{"formula": "a-Sr20.5Si20.1Ti2.1O41.8N15.5", "xc": "DFT (r2SCAN)", "remark": "a learned potential made the glass", "calculated gap with tail states [eV]": 2.955}
{"formula": "a-Si29.1Sc3.4Y1.7O65.8", "xc": "hybrid DFT (HSE06)", "remark": "a learned potential made the glass", "calculated gap with tail states [eV]": 5.928}
{"formula": "a-Si31.9Mg8O36.7N23.4", "xc": "hybrid DFT (HSE06)", "remark": "a learned potential made the glass", "calculated gap with tail states [eV]": 4.543}
{"formula": "a-Si19.5Y15.8Al2.3O54.9N7.5", "xc": "hybrid DFT (HSE06)", "remark": "a learned potential made the glass", "calculated gap with tail states [eV]": 5.096}
{"formula": "a-Si31.9Mg5.5Y2O36.9N23.6", "xc": "hybrid DFT (HSE06)", "remark": "a learned potential made the glass", "calculated gap with tail states [eV]": 4.785}
{"formula": "amorphous 82.4SiO₂–11.8Al₂O₃–5.9Ta₂O₅ (mol%)", "xc": "hybrid DFT (HSE06)", "remark": "a learned potential made the glass", "calculated gap with tail states [eV]": 5.195}
{"formula": "a-La21.9Si18O42.7N17.4", "xc": "hybrid DFT (HSE06)", "remark": "a learned potential made the glass", "calculated gap with tail states [eV]": 4.082}
{"formula": "a-Mg21.5Si19O59.5", "xc": "hybrid DFT (HSE06)", "remark": "a learned potential made the glass", "calculated gap with tail states [eV]": 5.537}
{"formula": "amorphous Sr48Si35Mg17 oxide", "xc": "hybrid DFT (HSE06)", "remark": "a learned potential made the glass", "calculated gap with tail states [eV]": 4.973}
{"formula": "amorphous Si53La47 oxide", "xc": "hybrid DFT (HSE06)", "remark": "a learned potential made the glass", "calculated gap with tail states [eV]": 5.630}
{"formula": "a-Al22Y9.8Sc3.9Si3.5O60.7", "xc": "hybrid DFT (HSE06)", "remark": "a learned potential made the glass", "calculated gap with tail states [eV]": 5.347}
{"formula": "a-Al22.1Si12.7La2.6O62.5", "xc": "hybrid DFT (HSE06)", "remark": "a learned potential made the glass", "calculated gap with tail states [eV]": 5.620}